First-principles data

Task: estimate the HSE06 hybrid DFT result for the point defect Au_{i} in diamond-cubic Ge (remark: the guest may have taken a host atom's site).
Answer: nearest-neighbor Au-Ge distance (charge state -1) 2.34 Å